DFT results

Crystal; Case; Theory; Remark; Result
amorphous In-Zn oxide (In:Zn = 1:5); "O atom (of a hydroxyl; neighbours Zn at 2.04 Å (which has 5 O), In at 2.14 Å (5 O), Zn at 2.14 Å (4 O); H at 1.017 Å; 1.02 Å from the defect) at interstitial H (charge -1; as a hydroxyl; nearest metals Zn at 2.3 Å, Zn at 2.3 Å, In at 2.5 Å, Zn at 2.6 Å and Zn at 2.6 Å)"; r2SCAN meta-GGA; "not checked against measurements; a learned potential made the glass; it may ionize in a larger cell; metals trap two of the electrons, and in HSE06 such forms are almost never as stable as charge +1; includes a lasting rearrangement of the glass; without the cell's charged background, about 0.2 eV higher per unit of positive charge; with the core hole its sign may differ"; "initial-state O 1s binding-energy shift (relative to its element's mean in the defect-free film) 0.64 eV; initial-state O 1s binding-energy shift (relative to the same atom without the defect) 0.75 eV"
NH₃* + Cl* → NH₂* + HCl* on Ir(111); -; r²SCAN+rVV10//rev-vdW-DF2; not checked against measurements; reaction energy (each species adsorbed separately) 1.61 eV
oxygen vacancy in amorphous In–Ga–O (In:Ga = 1:1); 180-atom sample no. 8; r2SCAN meta-GGA; "a learned potential made the glass; not checked against measurements; the RPA puts such levels lower in energy; corrected for the glass's own relaxation"; transition level below conduction band (+2/0, between each charge's most stable site) -0.54 eV
gaseous SbOCl2; name: dichlorooxoantimony; CCSD(T)//ωB97X-D3(BJ); not checked against measurements; "vertical ionization energy 10.69 eV; adiabatic ionization energy (the cation is rearranged) 9.28 eV; vertical electron affinity 3.75 eV; adiabatic electron affinity 4.19 eV; anion vertical detachment energy 4.50 eV"
hydroxylated wurtzite ZnO(0001), with 5.6 bridging OH per nm²; "reaction O-ZnEt* + O3 → O-Zn(CH2CH2-OOOH)* (oxidant's insertion; following O-H* + ZnEt2 → O-ZnEt* + C2H6; the grafted Zn is bonded to one O and one OH of the surface), 1.08 nm² cell"; r²SCAN+rVV10; the polar slab has an unscreened field; "length of the new C-O bond in the product 1.46 Å; length of the new H-O bond in the product 0.97 Å"
4H-silicon carbide; C vacancy defect (v_{C}), 4H polytype, charge -1, spin 1/2, on the quasi-cubic site of C, about Cs symmetry, nucleus: C with 4 Si at 1.86 to 1.89 Å, 3.73 Å from the atom with the most spin, mean of 2 alike; DD-PBE0 on HSE06 geometries; -; "isotropic ¹³C hyperfine coupling a 2.00 MHz; axial ¹³C hyperfine coupling b (A∥ = a + 2b) 1.05 MHz; net spin on the atom (in its Voronoi cell) 0.009 electrons"
anion-doped polar o-HfO₂ with 3.12% of the anion sites occupied by N and 1.56% of the O sites vacant as charge compensation; stress-free, Hf32O61N2 cell, single domain, axis 1 the long one and 3 along the polarization as counted from fluorite; r2SCAN meta-GGA; not checked against measurements; "piezoelectric constant d33 -1.0 pm/V; piezoelectric constant d31 -3.1 pm/V; piezoelectric constant d32 -1.7 pm/V; piezoelectric constant d15 -2.5 pm/V; piezoelectric constant d24 6.7 pm/V; piezoelectric constant d33,f of a clamped film (along c) -2.35 pm/V"
Be dopant on the Hf site at the 180° (010) domain wall in orthorhombic Pca2_1 Hf₀.₅Zr₀.₅O₂; with the tetragonal pattern reversed and the polar layers in register, which is locally Pbca, cations ordered in planes that alternate along c, charge -2, defect at (0, 0, 0) of the non-polar parent's cell, one defect per 53 Å² of wall, wall moving with oxygen crossing the cation plane; r²SCAN+rVV10; "not checked against measurements; uncorrected for its images' field, which can attract the wall"; "barrier for the wall to step through the defect (easier direction) 0.853 eV; barrier for the wall to step through the defect (harder direction) 0.906 eV; highest overall climb for the wall to pass the defect (easier direction) 0.896 eV; highest overall climb for the wall to pass the defect (harder direction) 0.906 eV"